Crystal & Symmetry & Case & Theory & Remark & Result \\
\hline
calcium rhodium arsenide CaRh6As4 & P-6m2, no. 187 & phosphorus dopant on an arsenic site (P_As) (9-fold site), sublattice concentration 1/12 & MACE-MPA-0 (machine-learned potential) & - & substitution energy E_sub -0.77 eV \\
titanium molybdenum antimonide Ti2MoSb & P4/mmm, no. 123 & - & LDA & - & DOS near E_F (about ±0.2 eV) 0.843 states/eV per atom; average v_F 2.983 10⁵ m/s \\
SnSi3C(11-20) surface & R3m, no. 160 & t_film = 7.4 Å & HSE06 & doubtful: it includes the strain energy of another functional's geometry & surface energy γ 0.85 J m-2 \\
intermetallic Sc2MoGa5(100) surface & I4mm, no. 107 & t_film = 12.3 Å & PBEsol+DMFT & - & max. long-lived d moment (PM state) 0.305 μB; instantaneous d-shell moment (maximum over sites) 1.827 μB; quasiparticle mass renormalization 1.077 \\
intermetallic Ru4Co3Au2 & Fmm2, no. 42 & - & HSEsol & not the ground state; doubtful: it relaxed to a cell whose proportions differ from the given one's by over 8% & magnetic moment 1.19 μB per atom \\
calcium arsenide CaAs2 & Pnma, no. 62 & - & PBEsol & - & cell volume per atom 22.1 Å^3/atom \\
strontium lutetium fluoride SrLu2F8 & C2/m, no. 12 & - & LDA & - & electron effective mass 0.53 m0 \\
C15 TiCo2 & - & copper dopant on a cobalt site (Cu_Co), sublattice concentration 1/16 & r2SCAN & - & DOS near E_F (about ±0.4 eV) 1.310 states/eV per atom \\
In2Al3As2Sb3 & Cm, no. 8 & - & optB88-vdW & - & computed E_LUMO − E_HOMO 0.159 eV \\
GdAuSn & P63mc & (10-10) surface, 12.1 Å film & HISS & - & magnetic moment 2.43 μB per atom \\
lithium scandium ruthenium oxide LiSc2RuO6 & P2_1/c, no. 14 & - & MS-PBEl & not the ground state & largest local spin magnetic moment μ_spin 2.008 μB \\
intermetallic Au2AgAl(110) surface & P4/mmm, no. 123 & t_film = 4.4 Å & r2SCAN+D3(BJ) & - & surface energy γ 1.29 J m-2 \\